First-principles data

DFT (r2SCAN) run on amorphous In-Ga-Zn oxide (In:Ga:Zn = 2:1:2), O atom (bonded to 2 In and 2 Zn; 3.06 Å from the defect) at an O vacancy holding one H (charge -1; as H on metal; the missing O was bonded to 3 In; nearest metals In at 2.1 Å, In at 2.1 Å, In at 2.2 Å, Ga at 3.3 Å and In at 3.3 Å) (remark: such values missed their lab check; a learned potential made the glass; metals trap two of the electrons, and in HSE06 such forms are almost never as stable as charge +1) finished: ¹⁷O C_Q = -1.75 MHz, quadrupole asymmetry parameter η = 0.49
PBEsol (partly with r2SCAN force constants) + T-matrix and Boltzmann transport run on gallium mononitride, Zr atom occupying a Ga lattice site, charge +1, no free-carrier scattering, 1e20 defects/cm³ (remark: the same calculation in r2SCAN missed its lab check on dopants that give free carriers; the defect's scattering is probably a little low; from a small supercell, whose images affect the defect strongly) finished: κL (⊥ c, 300 K) = 150 W m⁻¹ K⁻¹, phonon thermal conductivity parallel to the c-axis at T = 300 K = 135 W m⁻¹ K⁻¹